Calculated properties

According to r2SCAN, a (111) slab of magnesia (MgO) (space group Fm-3m) (17.0 Å slab, relaxed in the 1×1 cell, cut between atomic planes 1.21 Å apart, with O outermost on one side and Mg on the other, on the side cut with Mg outermost, for the Mg atom 2.47 Å below the outermost atom) (remark: may depend on the slab's thickness) has an atomic displacement along the outward surface normal from the bulk-truncated position of -0.03 Å, a displacement parallel to the surface from the ideal bulk site of 0.00 Å, a partial charge from Bader analysis of 1.67 e, a nearest Mg–O separation of 2.074 Å and an on-site magnetic moment m of 0.00 μB.

At the r2SCAN level, Cu1 Zn1(100) surface (space group Pm-3m) (17.5 Å slab, relaxed in the 1×1 cell, cut between atomic planes 1.46 Å apart, with Zn outermost on one side and Cu on the other, on the side cut with Cu outermost, for the Zn atom 1.34 Å below the outermost atom) shows an atomic displacement along the outward surface normal from the bulk-truncated position of 0.02 Å, a displacement parallel to the surface from the ideal bulk site of 0.00 Å, a partial charge from Bader analysis of 0.18 e and a nearest Zn–Cu separation of 2.459 Å.

According to PBEsol, the step along [1-10] on the (110) surface of Rh (space group Fm-3m) (unreconstructed, one layer high, from the vicinal (3 3 -1) surface with terraces 5.7 Å wide, for the Rh atom with 7 neighbours within 3.20 Å) has an outward relaxation perpendicular to the vicinal surface relative to the bulk-terminated position of -0.14 Å, an average relative bond-length change Δd/d_bulk of -2.0 % and a centre of the occupied d band (ε_d − E_F) of -2.35 eV.

According to PBEsol, the [1-11]-oriented step edge on the (110) face of tungsten disilicide (WSi₂) (C11b structure, unreconstructed, one layer high, from the vicinal (4 3 -1) surface with terraces 13.7 Å wide, lowest-energy edge termination in PBEsol at midway chemical potentials, whose least coordinated atom is Si with 5 neighbours, stoichiometric, mean over the W atoms with 8 neighbours within 3.13 Å) has an outward relaxation perpendicular to the vicinal surface relative to the bulk-terminated position of -0.14 Å, an average relative bond-length change Δd/d_bulk of -1.2 % and a centre of the occupied d band (ε_d − E_F) of -2.37 eV.

At the r2SCAN level, the (110) surface of Au (space group Fm-3m) (16.0 Å slab, relaxed in the 1×1 cell, cut between atomic planes 1.46 Å apart, for the outermost Au atom) shows an atomic displacement along the outward surface normal from the bulk-truncated position of -0.12 Å, a displacement parallel to the surface from the ideal bulk site of 0.00 Å, a partial charge from Bader analysis of -0.03 e and a nearest-neighbour Au-Au distance of 2.822 Å.

According to r2SCAN, a (111) slab of aluminum antimonide (AlSb) (space group F-43m) (21.4 Å slab, relaxed in the 1×1 cell, cut between atomic planes 2.67 Å apart, with Al outermost on one side and Sb on the other, on the side cut with Al outermost, for the outermost Sb atom) (remark: the clean faces are a reconstruction, which may need heat to form; may depend on the slab's thickness) has an atomic displacement along the outward surface normal from the bulk-truncated position of 0.11 Å, a displacement parallel to the surface from the ideal bulk site of 0.01 Å, a partial charge from Bader analysis of -1.59 e, a nearest Sb–Al separation of 2.719 Å and an on-site magnetic moment m of 0.03 μB.

According to r2SCAN, a (10-11) slab of zirconium (Zr) (space group P6₃/mmc) (17.3 Å slab, relaxed in the 1×1 cell, cut between atomic planes 2.06 Å apart, for the Zr atom 0.37 Å below the outermost atom) (remark: r2SCAN probably overstates the clean faces' magnetism) has an atomic displacement along the outward surface normal from the bulk-truncated position of -0.07 Å, a displacement parallel to the surface from the ideal bulk site of 0.11 Å, a nearest-neighbour Zr-Zr distance of 3.13 Å and an on-site magnetic moment m of 0.18 μB.

According to r2SCAN, a (110) slab of titanium disilicide (TiSi₂) (space group Cmcm) (C49 structure, axes a < c < b, 17.1 Å slab, relaxed in the 1×1 cell, cut between atomic planes 0.70 Å apart, with Ti outermost on both sides, for the Si atom 1.96 Å below the outermost atom) (remark: r2SCAN probably overstates the clean faces' magnetism) has an atomic displacement along the outward surface normal from the bulk-truncated position of 0.02 Å, a displacement parallel to the surface from the ideal bulk site of 0.03 Å, a partial charge from Bader analysis of -0.48 e and a nearest-neighbour Si-Si distance of 2.461 Å.

At the PBEsol level, a step kink (step edge ∥ [001]) on the (110) surface of tungsten (W) (space group Im-3m) (unreconstructed, from the vicinal (14 7 -1) surface with kinks 11.0 Å apart and terraces 6.7 Å wide, mean over the W atoms with 11 neighbours within 3.28 Å) shows an outward relaxation perpendicular to the vicinal surface relative to the bulk-terminated position of -0.02 Å, an average relative bond-length change Δd/d_bulk of -0.2 % and a centre of the occupied d band (ε_d − E_F) of -2.41 eV.

At the r2SCAN level, a (100) slab of titanium monosilicide (TiSi) (space group Pnma) (FeB-type structure, axes b < c < a, 19.5 Å slab, relaxed in the 1×1 cell, cut between atomic planes 0.96 Å apart, with Ti outermost on both sides, for the Si atom 0.33 Å below the outermost atom) (remark: r2SCAN probably overstates the clean faces' magnetism) shows an atomic displacement along the outward surface normal from the bulk-truncated position of 0.18 Å, a displacement parallel to the surface from the ideal bulk site of 0.10 Å, a partial charge from Bader analysis of -0.81 e and a nearest-neighbour Si-Si distance of 2.364 Å.

According to r2SCAN, Cu3 Sn1(100) surface (space group Pmmn) (D0a structure, axes b < c < a, 16.4 Å slab, relaxed in the 1×1 cell, cut between atomic planes 1.35 Å apart, with Cu and Sn outermost on one side and Cu on the other, on the side cut with Cu outermost, for the outermost Cu atom) has an atomic displacement along the outward surface normal from the bulk-truncated position of -0.28 Å, a displacement parallel to the surface from the ideal bulk site of 0.25 Å, a partial charge from Bader analysis of -0.07 e and a nearest-neighbour Cu-Cu distance of 2.409 Å.

At the r2SCAN level, the (100) surface of BP (space group F-43m) (18.1 Å slab, relaxed in the 1×1 cell, cut between atomic planes 1.13 Å apart, with P outermost on one side and B on the other, on the side cut with B outermost, for the outermost P atom) (remark: may depend on the slab's thickness) shows an atomic displacement along the outward surface normal from the bulk-truncated position of 0.94 Å, a displacement parallel to the surface from the ideal bulk site of 1.43 Å, a partial charge from Bader analysis of -0.12 e and a nearest P–B separation of 1.89 Å.